Simulation summary

Task: estimate the r2SCAN+rVV10 result for LaIn$_2$I$_5$ [Imm2, No. 44].
Answer: net magnetic moment μ 0.00 μ_B/atom

Q: What does DFT (r2SCAN) give for LiPaN$_2$ [R$\bar{3}$m, No. 166]?
A: The optical permittivity ε$_{opt}$ is 8.18, the lowest zone-centre optical mode frequency is 95 cm⁻¹ and the highest zone-centre phonon wavenumber with the longitudinal-optical (LO) correction is 658 cm⁻¹.

Task: estimate the r2SCAN with the coupling to phonons result for CaIrAl [Cmcm].
Answer: γ (r2SCAN) 4.08 mJ/(mol K²)

Task: estimate the DFT (r2SCAN) result for KNbSe$_2$ [P$\bar{6}$m2, No. 187].
Answer: optical permittivity ε$_{opt}$ 11.35

Task: estimate the DFT (r2SCAN) result for CaLa2O4 [Fd-3m].
Answer: crystal density 4.86 g/cc, E$_{hull}$ (compound itself excluded from the hull) 158 meV per atom and E$_{coh}$ 6.44 eV atom⁻¹

Q: What does AMSET in r2SCAN with spin-orbit coupling give for KHoS$_2$ [R$\bar{3}$m, No. 166] (temperature: 300, carriers: holes, doping: 19)?
A: The hole mobility at 300 K (AMSET) is 16 cm²/(V s) and the Seebeck coefficient calculated with AMSET at 300 K and a hole concentration of 10¹⁹ cm⁻³ is 273 μV/K.

Task: estimate the r2SCAN, from the optical spectrum result for CuGaAl [P4mm, No. 99].
Answer: free-carrier plasma frequency ω$_p$ 7.28 eV

Q: What does r2SCAN, fully quasi-harmonic give for BeB$_2$S$_4$ [I$\bar{4}$2m, No. 121]?
A: The direction-averaged CLTE at 300 K (full QHA with r2SCAN) is 6.2 ppm/°C.

Q: What does DFT (r2SCAN) give for ScIr2Al [Fm-3m]?
A: The formation energy from the elements is -1.09 eV atom⁻¹.

Task: estimate the hybrid DFT (HSE06) result for Cs$_3$Sn$_2$Cl$_7$ [I4/mmm, No. 139].
Answer: theoretical minimum direct band gap 1.73 eV

Task: estimate the hybrid DFT (HSE06) result for TbPO$_4$ [Cmcm, No. 63] (remark: 4f levels left out).
Answer: theoretical minimum direct band gap 8.20 eV

Task: estimate the DFT (r2SCAN) result for W$_2$O$_3$N$_2$ [P2/c, No. 13].
Answer: atomic volume 13.3 A^3/atom

Task: estimate the a calculation of effective masses (r2SCAN on HSE06's structure, without spin-orbit coupling) result for NaZn$_2$ScO$_4$ [R3m, No. 160].
Answer: effective hole mass m$_h$* along the direction of smallest mass 1.44 m₀, vertical energy spacing from the valence band edge to the next band below 0.00 eV, smallest vertical gap to the next band up among states near the conduction band edge 2.10 eV and closest approach in energy of the top valence band to the next lower band around the VBM 0.00 eV

Task: estimate the PBEsol, Reuss's bound at 300 K result for L12 HfAl3 [Pm-3m].
Answer: B$_R$ (300 K, PBEsol) 105 GPa

Task: estimate the DFT (r2SCAN) result for Ni$_7$Ga$_8$ [Pm$\bar{3}$m, No. 221].
Answer: theoretical band gap 0.00 eV

Task: estimate the r2SCAN+rVV10 result for BaBeAs$_2$ [I4/mmm, No. 139].
Answer: spectral bandwidth of optical hyperbolicity 1.50 eV, metric chroma (C*) 6, CIELAB L* 56, redness (a*) 5, b* value -3 and minimum plasma energy over polarizations 0.13 eV